{"compound": "O₃ adsorbate on the clean (111) surface of palladium", "system": "molecularly adsorbed at 0.95 per nm²", "method": "rev-vdW-DF2", "remark": "at best metastable, as a reacted form is lower in r2SCAN+rVV10", "shortest adsorbate–surface O–Pd distance [angstrom]": 2.02}